Simulation summary

Q: What does r2SCAN+U give for CoSnP₂O₈ (P2₁/m)?
A: The D_calc is 4.28 g/cm³ and the formation energy with respect to competing phases is 34 meV per atom.

Q: What does r²SCAN give for ZnPt3O6 (Cmmm)?
A: The D_calc is 11.04 g/cm³, the formation energy with respect to competing phases is -34 meV per atom and the cohesive energy Ec is 4.38 eV/atom.

Task: estimate the r2SCAN+U result for antipovite (Cu₅O₁₀P₂).
Answer: D_calc 4.76 g/cm³

Task: estimate the BEEF-vdW result for Gd3Ga5O12 (Ia-3d).
Answer: D_calc 6.77 g/cm³ and formation energy with respect to competing phases -43 meV per atom
When it is measured, the density is 7.1 g/cm³.